Simulation summary

Tungsten incorporated on the boron sublattice (WB) in zinc-blende BP (F-43m, cubic) (charge-neutral, 1 unpaired spin) was studied in r2SCAN + T-matrix and Boltzmann transport (remark: this method missed its lab check; leaves out scattering by the defect's spin or reorientation; rough, as its electronic state depends on the k-points; the force constants are rough; sensitive to a small gap between the defect's levels), where its threshold defect concentration (lowering the lattice thermal conductivity at 300 K by 10%) equals 8.9e+17 cm⁻³ and its threshold defect concentration (lowering the lattice thermal conductivity at 300 K by 50%) equals 1.7e+19 cm⁻³.
A copper interstitial (Cu_i) in monoclinic HfO2 (direction-averaged, defect charge +1, carrier-phonon scattering not included) was studied in r2SCAN + T-matrix and Boltzmann transport (remark: this method missed its lab check on dopants that give free carriers; the defect's scattering is probably a little low; the host's anharmonic force constants fit less well than usual), where its threshold defect concentration (lowering the lattice thermal conductivity at 300 K by 10%) equals 7e+19 cm⁻³.
Within PBEsol (partly with r2SCAN force constants) + T-matrix and Boltzmann transport, calcium incorporated on the carbon sublattice (CaC) in 3C-SiC (F-43m, cubic) (off-centre Ca configuration with q = +2, phonon–electron scattering omitted) (remark: the same calculation in r2SCAN missed its lab check on dopants that give free carriers; the defect's scattering is probably a little low; may not be converged in the phonon mesh; from a small supercell, whose images affect the defect strongly) is found to have a threshold defect concentration (lowering the lattice thermal conductivity at 300 K by 10%) of 1.9e+18 cm⁻³ and a threshold defect concentration (lowering the lattice thermal conductivity at 300 K by 50%) of 3.6e+19 cm⁻³.
Within PBEsol (partly with r2SCAN force constants) + T-matrix and Boltzmann transport, an iron interstitial (Fe_i) in wurtzite GaN (P6_3mc, hexagonal) (orientation-averaged, defect charge +3, spin moment 5 μ_B, neglecting scattering by free electrons and holes) (remark: the same calculation in r2SCAN missed its lab check on dopants that give free carriers; the defect's scattering is probably a little low; leaves out scattering by the defect's spin or reorientation) is found to have a threshold defect concentration (lowering the lattice thermal conductivity at 300 K by 10%) of 3.9e+18 cm⁻³ and a threshold defect concentration (lowering the lattice thermal conductivity at 300 K by 50%) of 6.2e+19 cm⁻³.
Sb on Zn's site in wurtzite ZnO (P63mc) (charge +2, 1 unpaired electron, no free-carrier scattering, averaged over directions) was studied in PBEsol (partly with r2SCAN force constants) + T-matrix and Boltzmann transport (remark: the same calculation in r2SCAN missed its lab check on dopants that give free carriers; the defect's scattering is probably a little low; leaves out scattering by the defect's spin or reorientation), where its threshold defect concentration (lowering the lattice thermal conductivity at 300 K by 10%) equals 5e+18 cm⁻³ and its threshold defect concentration (lowering the lattice thermal conductivity at 300 K by 50%) equals 8.3e+19 cm⁻³.